First-principles data

| Compound | Space group | Method | Result |
|---|---|---|---|
| SrPtAs | P6₃/mmc | r2SCAN meta-GGA | volume per atom 23.7 Å³/atom |
| CuTh₂Te₆ | Pm | DFT-LDA | ΔHf -0.83 eV per atom |